## the gas-phase dissociative electron attachment e⁻ + CaCl2 → CaCl⁻ + Cl
CCSD(T)//ωB97X-D3(BJ) results
remark: not checked against measurements
thermodynamic energy threshold E<sub>thr</sub> at 0 K: 3.68 eV

## electron-impact ionization of GaH<sub>3</sub>(AsH<sub>3</sub>)(g) with fragmentation (ion: GaH<sub>3</sub>⁺ as weakly associated fragments, neutral: AsH<sub>3</sub>, outgoing electrons: 2)
CCSD(T)//ωB97X-D3(BJ) results
remark: not checked against measurements
thermodynamic energy threshold E<sub>thr</sub> at 0 K: 10.64 eV

## the gas-phase dissociative electron attachment e⁻ + SeO(OH) → SeO + OH⁻
PBE0-D3(BJ)//ωB97X-D3(BJ) results
remark: not checked against measurements
thermodynamic energy threshold E<sub>thr</sub> at 0 K: 0.97 eV

## gas-phase dissociative ionization e⁻ + nBuNH2 → CH3CH2CH2CH2NH⁺ (rearranged) + H + 2 e⁻, parent molecule: butylamine
r2SCAN-D4//ωB97X-D3(BJ) results
thermodynamic energy threshold E<sub>thr</sub> at 0 K: 9.25 eV